First-principles data

- TaTe2 [R-3m]: r²SCAN+rVV10 K0 34 GPa
- IrMg₂Sc [No. 63]: DFT (r2SCAN) K0 86 GPa
- Na2Mn2O3 [P43212]: r²SCAN+U K0 73 GPa
- C₁₄H₂₀N₂O₁₀ [No. 2]: r²SCAN+rVV10 K0 16 GPa
- Ni₄Ti₂HfAs₄ [No. 6]: DFT (r2SCAN) K0 152 GPa
- Mg₄Y₅La [No. 123]: DFT (r2SCAN) K0 38 GPa
- Ag₅IrCa₆ [No. 65]: DFT (r2SCAN) K0 45 GPa
- Ag2MgF8 [P21/c]: DFT (r2SCAN) K0 33 GPa